Compound & Space group & System & Functional & Remark & Result & expt. \\
\hline
tetragonal AgAlGeS$_4$ & #82 & - & r2SCAN & - & m$_h$* (harmonic average over directions) 1.236 mₑ; Γ-point frequency of the computational cell's topmost phonon branch 445.6 cm⁻¹ & - \\
orthorhombic ordered In$_{0.75}$Al$_{0.25}$As$_{0.75}$Sb$_{0.25}$ & #25 & under 1 GPa & N12-SX & - & computed band gap 0.7 eV & - \\
PtPd2Cd & Cmmm & - & SOGGA & - & average volume per atom 15 Å^3/atom & - \\
tetragonal LaAg$_4$Zn$_2$ & #139 & - & PBEsol & - & elastic constant C$_{33}$ 173.6 GPa; elastic constant C$_{44}$ 22.80 GPa; Poisson's ratio from the Hill-averaged bulk and shear moduli 0.365; polycrystalline P-wave velocity 3.799 km/s; shear sound speed (polycrystalline) 1.749 km/s; Debye temperature Θ$_D$ from the average sound velocity 222.2 K & - \\
La2Bi & I4/mmm & - & r2SCAN & - & lowest zone-centre optic mode frequency (negative when imaginary) 48.52 cm⁻¹ & - \\
orthorhombic Ti$_5$Te & #65 & - & SG4 & - & N(E) within ~0.2 eV of E$_F$ 1.329 states/eV per atom & - \\
rhombohedral PbSnTe$_2$ & #160 & +1.2% [1-100] uniaxial strain & HSE06 & - & average volume per atom 35 Å^3/atom & - \\
tetragonal LiCuInAlS$_4$ & #82 & - & HSE06 & - & mass density 3.442 g/cc; average distance from each atom to its closest neighbor 2.320 Å; unit-cell parameter a 5.485 Å; length of lattice vector c 10.92 Å; average distance d$_{avg}$ from S to the 4 nearest atoms 2.374 Å & - \\
rhombohedral SrMgS$_2$O$_8$ & #148 & - & MACE-MPA-0 (machine-learned potential) & - & elastic constant C$_{44}$ 32.49 GPa; Poisson's ratio from the Hill-averaged bulk and shear moduli 0.219; polycrystalline P-wave velocity 5.409 km/s; shear sound speed (polycrystalline) 3.245 km/s; Debye temperature Θ$_D$ from the average sound velocity 463.2 K & - \\
tetragonal Al$_3$BP$_4$ & #115 & cell parameters taken from Ga$_3$BP$_4$ & PBEsol+D3 & - & computed band gap 0.9 eV & - \\
trigonal Ba$_2$AgAu & #156 & - & r2SCAN & - & average volume per atom 44 Å^3/atom & - \\
tetragonal TaVCu$_6$Zn$_4$ & #139 & [110]–[001] shear strain: +2.4% & HSE06 & - & N(E) within ~0.4 eV of E$_F$ 0.353 states/eV per atom; strain energy per atom 2.369 meV per atom; shear stress component 2.378 GPa & - \\
tetragonal ordered Mg$_{0.5}$Hg$_{0.5}$SiSb$_2$ & #82 & - & r2SCAN & - & computed min. direct gap 0.590 eV & - \\
cubic ScCu$_3$ & #225 & cell parameters taken from ScZn$_3$ & HSE06 & - & computed band gap 0.0 eV & - \\
cubic Mg$_2$Si & #225 & +2% uniaxial deformation along [111], cell otherwise fixed & vdW-DF-C09 & - & strain energy per atom 3.175 meV per atom; longitudinal stress in uniaxial tension (+) or compression (−) 2.228 GPa & - \\
trigonal ordered Ga$_{0.5}$Al$_{1.5}$NP & #156 & under biaxial strain of +1.5% in the (0001) plane & PBEsol & without LO-TO splitting & highest-frequency Γ mode without LO–TO splitting 680 cm⁻¹ & - \\
orthorhombic ZrVNiSi$_3$ & #38 & - & MACE-MPA-0 (machine-learned potential) & - & bulk modulus B 132 GPa & - \\
tetragonal ZrO$_2$ & #137 & [100]–[001] shear strain: +1.5% & HSE06 & - & computed min. direct gap 5.775 eV & ZrO2 (tetragonal, P42/nmc): smallest direct gap 5.87 eV (film, nanostructure, 5 nm layers in Al2O3 nanolaminate, Al2O3 absorption subtracted, optical transmission and reflection) \\
trigonal ordered Mg$_{0.5}$Zn$_{0.5}$O & #156 & under biaxial strain of -1% in the (0001) plane & LDA & - & average volume per atom 11 Å^3/atom & - \\
MgHg2S3 & Cc & +3.6% uniaxial strain along [010] & PBEsol & - & lowest zone-centre optic mode frequency (negative when imaginary) 23.44 cm⁻¹ & - \\
orthorhombic Pt$_3$PdSi$_2$ & #21 & - & PET-MAD-S 1.6 (machine-learned potential) & doubtful & bulk modulus B 191 GPa & - \\
monoclinic Ti$_2$Bi$_5$S$_{12}$ & #12 & - & r2SCAN & - & average first-shell bond length around the S site 2.666 Å & - \\
rhombohedral ordered Sc$_{0.2}$Ga$_{0.4}$Al$_{0.4}$N & #160 & +1% (0001) biaxial strain, out-of-plane dimension fixed & evGW0@r2SCAN & - & computed min. direct gap 3.860 eV & - \\
tetragonal CaFeRuGe$_2$ & #119 & - & PET-OMat-S (machine-learned potential) & - & formation energy per atom -0.4 eV atom⁻¹ & - \\